Calculated properties

We ran DFT (r2SCAN) on Ca4GeS5 [#79] and found that its ΔHf is -1.99 eV atom⁻¹. When SrNiSi [P213] is calculated with DFT (PBEsol), the ΔHf is -0.55 eV atom⁻¹. When BaMgIn2Ga2 [P-3m1] is calculated with SOGGA11, the ΔHf is -0.35 eV atom⁻¹. When AgLaSrTe3 [#11] is calculated with DFT (r2SCAN), the ΔHf is -1.48 eV atom⁻¹.